Computed values

## tetragonal YPd₂Zn₄ (P4₂/mnm)
HSE06 results
remark: doubtful: it includes the strain energy of another functional's geometry
formation energy: -0.64 eV/atom